BaPd₃Ga₂ [Imma]
functional: DFT (r2SCAN)
ΔEf: -0.78 eV per atom